Q: What does LAK ΔSCF on r²SCAN geometries give for an O atom (neighbours Ga at 1.87 Å (which has 4 O), Zn at 1.90 Å (3 O), Zn at 1.99 Å (4 O), In at 2.36 Å (5 O); 2.94 Å from the defect) at an O vacancy (charge +2; the missing O was bonded to 1 Ga and 2 Zn; nearest metals Zn at 2.6 Å, Zn at 2.8 Å, Zn at 2.9 Å, Ga at 2.9 Å and Ga at 3.5 Å) in a-InGaZnO4 (remark: not checked against measurements; a learned potential made the glass; without the cell's charged background, about 0.2 eV higher per unit of positive charge)?
A: The O 1s core-level shift (CLS) from the mean O binding energy in the pristine film is 0.85 eV.

Q: What does HSE06 ΔSCF on r²SCAN geometries give for a pair made of a vacant O site and Al incorporated on the Si sublattice in α-quartz SiO2 in P3221, #154 (charge -1, atom: O with 1 Si at 1.58 Å and 1 Al at 1.74 Å, 1.7 Å from the defect) (remark: such values missed their lab check)?
A: The O 1s binding energy shift with respect to the pristine bulk is -2.44 eV.